Simulation summary

Calculations on interstitial Ga near the interface of a-SiO2 on a-InGaZnO4 (interface model 2) (2.3 Å from interface 2 in a-SiO2, bonded to 5 O for q = +3 and to 1 O for q = +1) with HSE06 (remark: one site in one model; one charge is only metastable; not converged with the cell's size; an unsure charge correction; its depth differs with its charge; this method missed its lab check) yield a thermodynamic charge-state transition energy (+3/+2) measured from the valence band top of amorphous InGaZnO4 of 3.96 eV, a trap level (+3/+2) below EC of a-InGaZnO4 of -1.33 eV, a thermodynamic charge-state transition energy (+3/+2) measured from the valence band top of amorphous SiO2 of 4.81 eV, a trap level (+3/+2) below EC of a-SiO2 of 2.66 eV, a thermodynamic charge-state transition energy (+3/+1) measured from the valence band top of amorphous InGaZnO4 of 2.87 eV and a trap level (+3/+1) below EC of a-InGaZnO4 of -0.24 eV.
Calculations on substitutional In on an Hf site near the amorphous HfO2/amorphous InGaZnO4 interface (layer: amorphous HfO2, distance from interface 1: 2.1 Å, bonded atoms: 7 O) with TASK (remark: one site in one model; a metastable level in HSE06; the same calculation in HSE06 missed its lab check) yield a thermodynamic charge-state transition energy (0/-1) measured from the valence band top of amorphous InGaZnO4 of 0.49 eV.
With r²SCAN, we obtain for O-deficient site (V_O) with added S close to the a-Al2O3/a-InGaZnO4 interface (at a depth of 0.7 Å in amorphous InGaZnO4 from interface 2) (remark: one site in one model; one charge is only metastable; the passivant doesn't stay bonded at the defect; includes a wider rearrangement of the stack; an unsure charge correction; its depth differs with its charge; the same calculation in HSE06 missed its lab check) a thermodynamic charge-state transition energy (+4/+3) measured from the valence band top of amorphous InGaZnO4 of 2.96 eV.